DFT results

We ran rev-vdW-DF2 on Ru(EtCp)2 adsorbed on bare NiSi(010), in the setting Pnma, whose b is the shortest axis (undissociated, 0.44 molecules/nm²) (remark: the thin slab distorts; the surface is metastable, as it has a lower form) and found that its min. d(C–Si), adsorbate C to surface Si is 2.25 angstrom.